formula & case & functional & mean Si-Si bond length between it and the surface before the kick [Å] & Si-Br bond distance internal to the group, pre-kick [Å] & initial net Bader charge of the group [e] \\
\hline
H/Si(100)-(2×1) (1 H per dimer atom, then H → Br at 3.4 nm⁻²) & recoil ejection of SiBr from the surface, whole SiBr group kicked along the outward surface normal, 3 Si–Si bonds to the surface, group's Si atom 2.07 Å below the topmost atom, 1.18 nm² cell, 0 K & r2SCAN meta-GGA & 2.37 & 2.24 & -0.15 \\